{"compound": "brookite TiO2 with 1 Pb for Ti and 1 O vacancy in 8 formula units", "system": "lowest arrangement found, stress-free", "method": "HSE06 on r2SCAN+rVV10 geometries", "remark": "the same calculation in r2SCAN+rVV10 missed its lab check; the rutile cell is partly reconstructed; these methods wrongly put other TiO2 phases below rutile; the brookite cell's phonons weren't tested", "ΔE_tot w.r.t. the rutile-type phase [meV per formula unit]": -36.5}
{"compound": "anatase-phase TiO2 with 1 Ti replaced by Pb and 2 O replaced by F in a cell of 16 formula units", "system": "lowest arrangement found, stress-free", "method": "GGA-PBEsol", "remark": "the same calculation in r2SCAN+rVV10 missed its lab check; the rutile cell can't hold a distortion that may lower it; these methods wrongly put other TiO2 phases below rutile", "ΔE_tot w.r.t. the rutile-type phase [meV per formula unit]": -121.4}
{"compound": "16-formula-unit anatase TiO2 cell containing 2 In_Ti and 1 oxygen vacancy (V_O)", "system": "lowest arrangement found, stress-free", "method": "GGA-PBEsol", "remark": "the same calculation in r2SCAN+rVV10 missed its lab check; the rutile cell can't hold a distortion that may lower it; these methods wrongly put other TiO2 phases below rutile", "ΔE_tot w.r.t. the rutile-type phase [meV per formula unit]": -30.3}
{"compound": "anatase polymorph of TiO2 with 4 Zn and 8 Ta incorporated substitutionally at Ti sites for every 12 formula units", "system": "lowest arrangement found, stress-free", "method": "DFT-LDA", "remark": "the same calculation in r2SCAN+rVV10 missed its lab check; these methods wrongly put other TiO2 phases below rutile", "ΔE_tot w.r.t. the rutile-type phase [meV per formula unit]": 106.7}
{"compound": "(In, H) co-doped anatase TiO2 (1 In_Ti + 1 H_i in 16 f.u.)", "system": "lowest arrangement found, stress-free", "method": "GGA-PBEsol", "remark": "the same calculation in r2SCAN+rVV10 missed its lab check; the rutile cell can't hold a distortion that may lower it; these methods wrongly put other TiO2 phases below rutile", "ΔE_tot w.r.t. the rutile-type phase [meV per formula unit]": -36.3}